Simulation summary

Crystal	Space group	System	Method	Remark	Result
trigonal ZnHg2Se3	P3m1	neutral mercury vacancy (site 1 of 2), 24-atom host supercell	OFR2	doubtful: the moment doesn't fit the electron count, so bands are partly filled on this k-mesh	total spin magnetic moment of the cell 0.750 μB; maximum atom-resolved spin moment 0.088 μB
BaLu2O4	I41/amd	P substituting for O, 1 in 16	r2SCAN meta-GGA	-	total spin magnetic moment of the cell 1 μB
In4Al2P5As	Cm	neutral In vacancy (site 2 of 4), 48-atom cell	AM05	doubtful: the moment doesn't fit the electron count, so bands are partly filled on this k-mesh	total spin magnetic moment of the cell 2.703 μB; maximum atom-resolved spin moment 0.257 μB
double perovskite La2MgGeO6	-	cadmium-on-lanthanum substitution, on 1 of 6 sublattice sites	HLE16	doubtful	total spin magnetic moment of the cell 0.009 μB; maximum atom-resolved spin moment 0.049 μB
Sr3CoC3N3	P63/m	Fe substituting for Co, 1 in 4	r2SCAN meta-GGA	-	total spin magnetic moment of the cell 1 μB; maximum atom-resolved spin moment 1.069 μB
orthorhombic lanthanum orthotantalate	-	gadolinium-on-tantalum substitution, on 1 of 4 sublattice sites	AM05+U	-	total spin magnetic moment of the cell 7 μB; maximum atom-resolved spin moment 6.861 μB
trigonal RhNa2F6	P-31m	neutral interstitial fluorine, 27-atom host supercell	r2SCAN meta-GGA	-	total spin magnetic moment of the cell 4 μB; maximum atom-resolved spin moment 0.891 μB
corundum-type indium sesquioxide	-	gold-on-indium substitution, with 25% gold	DFT-LDA	doubtful: the moment doesn't fit the electron count, so bands are partly filled on this k-mesh	total spin magnetic moment of the cell 1.845 μB; maximum atom-resolved spin moment 0.767 μB
rhombohedral HgNiF6	R-3	neutral interstitial lithium, 32-atom host supercell	r2SCAN+rVV10	-	total spin magnetic moment of the cell 1.001 μB; maximum atom-resolved spin moment 0.351 μB
trigonal ordered Cd0.75Zn0.25S	P3m1	arsenic-on-sulfur substitution (site 5 of 8), on 1 of 24 sublattice sites	DFT (PBEsol)	doubtful: the moment doesn't fit the electron count, so bands are partly filled on this k-mesh	total spin magnetic moment of the cell 0.750 μB; maximum atom-resolved spin moment 0.189 μB
monoclinic AlGa3Mg2O8	C2/m	neutral magnesium vacancy, 28-atom host supercell	DFT (PBEsol)	-	total spin magnetic moment of the cell 2 μB; maximum atom-resolved spin moment 0.343 μB
Ba2SrCaTe4	P2/m	Sb substituting for Te (next to 3 Ba, 2 Ca and 1 Sr), 1 in 16	r2SCAN meta-GGA	-	total spin magnetic moment of the cell 1 μB
chalcopyrite CdSnAs2	I-42d	Ag substituting for Cd, 1 in 8	r2SCAN meta-GGA	doubtful	total spin magnetic moment of the cell 0.249 μB; maximum atom-resolved spin moment 0.028 μB
GeCu2O4	C2/c	Cr substituting for Ge, 1 in 4	DFT-LDA	-	total spin magnetic moment of the cell 0.007 μB; maximum atom-resolved spin moment 0.276 μB
hexagonal ordered Si0.5Ge0.5	P6_3mc	manganese-on-silicon substitution (site 1 of 3), on 1 of 18 sublattice sites	AM05	doubtful: the moment doesn't fit the electron count, so bands are partly filled on this k-mesh	total spin magnetic moment of the cell 3.445 μB; maximum atom-resolved spin moment 3.352 μB
bismuth selenide bromide (BiSeBr)	-	neutral bismuth vacancy in a sheet, 36-atom host supercell	DFT (PBEsol)	-	total spin magnetic moment of the cell 3 μB; maximum atom-resolved spin moment 0.348 μB
trigonal ordered GaTe0.25S0.75	P3m1	neutral gallium vacancy (site 1 of 4), 32-atom host supercell	BEEF-vdW	doubtful: the moment doesn't fit the electron count, so bands are partly filled on this k-mesh	total spin magnetic moment of the cell 0.746 μB; maximum atom-resolved spin moment 0.048 μB
D019 Co3Mo	-	tantalum-on-cobalt substitution, on 1 of 18 sublattice sites	r2SCAN meta-GGA	doubtful	total spin magnetic moment of the cell 11.7 μB
K2AuBi	Cmcm	Si substituting for Bi, 1 in 8	r2SCAN meta-GGA	-	total spin magnetic moment of the cell 1 μB; maximum atom-resolved spin moment 0.211 μB
3R beta-CuCNS	R3m	vanadium-on-copper substitution, with 12.5% vanadium	DFT (PBEsol)	-	total spin magnetic moment of the cell 4 μB; maximum atom-resolved spin moment 2.146 μB
tetragonal copper(II) oxide (CuO)	P4_2/mmc	titanium-on-copper substitution, on 1 of 16 sublattice sites	r2SCAN+rVV10	doubtful: the cells may be in different spin or electronic states, so their differences needn't come from the stated change	total spin magnetic moment of the cell 1.628 μB
trigonal Ga4B2As5Sb	P3m1	neutral boron vacancy (site 1 of 2), 36-atom host supercell	MS-PBEl	doubtful: the moment doesn't fit the electron count, so bands are partly filled on this k-mesh	total spin magnetic moment of the cell 1.375 μB; maximum atom-resolved spin moment 0.131 μB
trigonal MnZr6S2	P31m	neutral sulfur vacancy, 27-atom host supercell	DFT (PBEsol)	doubtful	total spin magnetic moment of the cell 0.000 μB
tetragonal IrBa2O4	P4/mmm	sulfur-on-oxygen substitution, on 1 of 16 sublattice sites	r2SCAN meta-GGA	not the ground state	total spin magnetic moment of the cell 12 μB; maximum atom-resolved spin moment 1.345 μB